Calculated properties

The (001) surface of CaAg [Cmcm] (11.7 Å film) was studied in WC, where its electronic density of states near the Fermi level (within about 0.2 eV) equals 0.686 states/eV per atom.
Fe2SeTe [Pmmn] was studied in PBE, where its electronic density of states near the Fermi level (within about 0.2 eV) equals 0.974 states/eV per atom, its spin polarization around the Fermi energy equals -22.05 % and its largest local spin magnetic moment μ_spin equals 1.607 μ_B.
A two-dimensional crystal of SrHfTe6 [Amm2] (2 monolayers) was studied in LDA, where its electronic density of states near the Fermi level (within about 0.2 eV) equals 0.362 states/eV per atom.
Within PBE, the (10-10) surface of C14 Be2V [P63/mmc] (3.8 Å film) is found to have an electronic density of states near the Fermi level (within about 0.2 eV) of 0.793 states/eV per atom.
The (11-20) surface of Ti2TaW3 [P3m1] (4.5-Å-thick slab) was studied in PBEsol, where its electronic density of states near the Fermi level (within about 0.2 eV) equals 1.462 states/eV per atom.
Within PBEsol, alpha-zirconium is found to have an electronic density of states near the Fermi level (within about 0.2 eV) of 1.022 states/eV per atom and an avg. Fermi velocity v_F of 3.338 10⁵ m/s.
The (100) surface of WNb [Cmmm] (6.4 Å film) was studied in LDA, where its electronic density of states near the Fermi level (within about 0.2 eV) equals 1.806 states/eV per atom.
Within PBEsol, the (100) surface of SrCdSi3 [I4mm] (9.3 Å film) (remark: doubtful) is found to have an electronic density of states near the Fermi level (within about 0.2 eV) of 0.484 states/eV per atom.
A two-dimensional crystal of PbO-type ferrous telluride (layer count 1) was studied in rev-vdW-DF2 (remark: doubtful), where its electronic density of states near the Fermi level (within about 0.2 eV) equals 0.506 states/eV per atom and its spin polarization around the Fermi energy equals -15.69 %.
WMoN2 [Imm2] was studied in LDA, where its electronic density of states near the Fermi level (within about 0.2 eV) equals 0.521 states/eV per atom and its avg. Fermi velocity v_F equals 5.883 10⁵ m/s.
Within PBE, the (110) surface of TiGeSi [F222] (6.4-Å-thick slab) is found to have an electronic density of states near the Fermi level (within about 0.2 eV) of 0.516 states/eV per atom.
L10 NiCu [P4/mmm] was studied in PBE (remark: doubtful), where its electronic density of states near the Fermi level (within about 0.2 eV) equals 1.137 states/eV per atom.
A two-dimensional crystal of TaSnS3Se [Pm] (2 monolayers) was studied in LDA, where its electronic density of states near the Fermi level (within about 0.2 eV) equals 0.373 states/eV per atom.
Within LDA, corundum-type dititanium trioxide [R-3c] (remark: doubtful) is found to have an electronic density of states near the Fermi level (within about 0.2 eV) of 0.416 states/eV per atom.
The (001) surface of Pd [Fm-3m] (5.8 Å film) was studied in PBE, where its electronic density of states near the Fermi level (within about 0.2 eV) equals 2.175 states/eV per atom.
Within PBEsol, the (10-10) surface of tantalum(III) nitride (TaN) [P-62m] (12.0-Å-thick slab) is found to have an electronic density of states near the Fermi level (within about 0.2 eV) of 0.340 states/eV per atom.
Within PBEsol, the (11-20) surface of ScTaC2 [R-3m] (9.5 Å film) is found to have an electronic density of states near the Fermi level (within about 0.2 eV) of 0.285 states/eV per atom.
PtNiGe [I-4m2] was studied in PBE, where its electronic density of states near the Fermi level (within about 0.2 eV) equals 0.327 states/eV per atom and its avg. Fermi velocity v_F equals 8.228 10⁵ m/s.
The (001) surface of cadmium monoxide (CdO) [Fm-3m] (14.1-Å-thick slab) was studied in WC, where its electronic density of states near the Fermi level (within about 0.2 eV) equals 0.058 states/eV per atom.
TaW [Cmmm] was studied in vdW-DF, where its electronic density of states near the Fermi level (within about 0.2 eV) equals 0.735 states/eV per atom and its avg. Fermi velocity v_F equals 6.436 10⁵ m/s.
MnCoPdNi [Pmm2] was studied in BLYP, where its electronic density of states near the Fermi level (within about 0.2 eV) equals 0.801 states/eV per atom, its avg. Fermi velocity v_F equals 2.801 10⁵ m/s, its spin polarization around the Fermi energy equals -48.82 % and its largest local spin magnetic moment μ_spin equals 3.316 μ_B.
Within PBE+D3(BJ), the (100) surface of Si3C2Ge [I-4m2] (9.8-Å-thick slab) is found to have an electronic density of states near the Fermi level (within about 0.2 eV) of 0.134 states/eV per atom.
The (110) surface of CoCu3 [Fm-3m] (6.1 Å film) was studied in PBE, where its electronic density of states near the Fermi level (within about 0.2 eV) equals 0.965 states/eV per atom, its spin polarization around the Fermi energy equals -71.92 % and its largest local spin magnetic moment μ_spin equals 1.655 μ_B.
Ag [Fm-3m] was studied in PBE, where its electronic density of states near the Fermi level (within about 0.2 eV) equals 0.275 states/eV per atom and its avg. Fermi velocity v_F equals 13.95 10⁵ m/s.